First-principles data

With HSE06, we obtain for Zn₅OS₄ (I4̄m2, tetragonal) (temperature: 300) a BTE-calculated κ_latt in the direction of easiest heat flow at room temperature (DFT-HSE06) of 15.53 W/m·K, a direction-averaged LTC in the isotopically pure limit at room temperature (phonon BTE at the HSE06 level) of 15.05 W/m·K, a 4ph share of the total scattering rate of heat-carrying phonons at room temperature (HSE06 phonon BTE) of 12.9 %, a phonon mean-free-path at a normalised accumulated thermal conductivity of 0.5 at room temperature (Peierls–Boltzmann equation, HSE06) of 194.9 nm, a κ_L along a at room temperature (HSE06, BTE) of 15.53 W/m·K and a b-axis lattice thermal conductivity at room temperature (HSE06, phonon BTE) of 15.53 W/m·K.
Calculations on MgZn₄Te₅ (I4̄, tetragonal) (temperature: 300) with HSE06 yield a BTE-calculated κ_latt in the direction of easiest heat flow at room temperature (DFT-HSE06) of 14.28 W/m·K, a direction-averaged LTC in the isotopically pure limit at room temperature (phonon BTE at the HSE06 level) of 14.50 W/m·K, a 4ph share of the total scattering rate of heat-carrying phonons at room temperature (HSE06 phonon BTE) of 19.4 %, a phonon mean-free-path at a normalised accumulated thermal conductivity of 0.5 at room temperature (Peierls–Boltzmann equation, HSE06) of 520.6 nm, a κ_L along a at room temperature (HSE06, BTE) of 14.01 W/m·K and a b-axis lattice thermal conductivity at room temperature (HSE06, phonon BTE) of 14.01 W/m·K.